Simulation summary

formula & symmetry & system & observed & theory & remark & enthalpy of formation [eV atom⁻¹] \\
\hline
Sc$_2$V$_2$As$_3$PO$_{16}$ & Cm, No. 8 & - & - & r²SCAN & - & -2.36 \\
Zr$_2$GaN & R3m, No. 160 & - & - & r²SCAN+SOC & doubtful: it includes the strain energy of another functional's geometry & -1.25 \\
KO$_3$I & P2$_1$/m, No. 11 & - & formation enthalpy -508.2 kJ/mol, or -1.053 eV/atom (monoclinic, 298 K) & PBEsol & doubtful & -1.07 \\
NiAg$_2$Cu$_2$Al$_5$ & Cm, No. 8 & - & - & r²SCAN & - & -0.20 \\
YAlGeO$_5$ & Pbam, No. 55 & - & - & MACE-MPA-0 (machine-learned potential) & - & -2.91 \\
W$_2$Sn$_2$Te$_3$S$_5$ & P1, No. 1 & - & - & r²SCAN+rVV10 & - & -0.24 \\
TaCo$_5$ & Cmmm, No. 65 & - & - & HSE06 & doubtful: it includes the strain energy of another functional's geometry & -0.03 \\
Y$_3$Co & Pnma, No. 62 & - & - & HSE06 & doubtful: it includes the strain energy of another functional's geometry & 0.01 \\
In2Ga4Te5Se & Cm & sheet, 1 layer & - & rVV10 & - & -0.25 \\
Zr$_3$Pt$_3$AlGa$_2$ & Amm2, No. 38 & - & - & r²SCAN & - & -1.09 \\
VCd$_3$Ga$_3$ & R$\bar{3}$m, No. 166 & - & - & GAM & - & 0.05 \\
SrYCuSe3 & P21/m & - & - & PET-OMat-S (machine-learned potential) & - & -1.55 \\
MoFe$_3$Ir$_{12}$ & P4/mmm, No. 123 & - & - & AM05 & not the ground state; doubtful: it includes the strain energy of another functional's geometry & -0.09 \\
TaTi$_2$NbAl$_4$ & I4/mmm, No. 139 & - & - & PBEsol & - & -0.33 \\
PdGeBi & C2/m, No. 12 & - & - & r²SCAN & - & -0.17 \\
Sr$_4$Mg$_3$Ag & P4/mmm, No. 123 & - & - & PET-OMAD-S (machine-learned potential) & - & -0.09 \\
CoNi$_2$B & P1, No. 1 & - & - & HSE06 & doubtful: it includes the strain energy of another functional's geometry & -0.15 \\
ZrTiVN$_3$ & P3m1, No. 156 & - & - & LDA & doubtful: it includes the strain energy of another functional's geometry & -1.92 \\
Hf2Co2Zn & Immm & - & - & PET-OMat-S (machine-learned potential) & - & -0.38 \\
C6NH6Br3 & P21/m & - & - & rev-vdW-DF2 & - & -0.16 \\
TaMnTe$_2$ & P2$_1$/c, No. 14 & sheet, 1 layer & - & rVV10 & - & -0.08 \\
Nb$_{12}$AlSi$_5$C$_6$ & P$\bar{6}$2m, No. 189 & - & - & WC & doubtful: it includes the strain energy of another functional's geometry & -0.63 \\
K$_2$HfH$_6$ & P$\bar{6}$2m, No. 189 & - & - & PET-OMAD-S (machine-learned potential) & - & -0.38 \\
Sr$_2$Pd$_3$ZnAlGa$_3$ & Cm, No. 8 & - & - & PET-OMat-S (machine-learned potential) & - & -0.62 \\
Bi$_3$SbSeTe$_5$ & Pm, No. 6 & - & - & rev-vdW-DF2 & - & -0.23 \\
Mo$_2$SeTe$_3$ & Pm, No. 6 & sheet, 1 layer & - & rVV10 & - & -0.17 \\
D019 MoIr$_3$ & - & - & - & PBEsol & - & -0.36 \\
Y2IrNi & Fm-3m & - & - & HSE06 & doubtful: it includes the strain energy of another functional's geometry & -0.69 \\
tetragonal BiOCl & - & - & formation enthalpy -366.9 kJ/mol (tetragonal, 298 K) & MACE-MPA-0 (machine-learned potential) & doubtful: it includes the strain energy of another functional's geometry & -1.41 \\
Cd$_2$OSe & Cmc2$_1$, No. 36 & - & - & r²SCAN & - & -0.90 \\
Ba5Ag & P4/mmm & - & - & r²SCAN+SOC & doubtful: it includes the strain energy of another functional's geometry & -0.06 \\
SnAu & Pm-3m & - & SnAu (hexagonal, P63/mmc): formation enthalpy -30.5 kJ/mol (298 K) & MS0 & doubtful: it includes the strain energy of another functional's geometry & -0.02 \\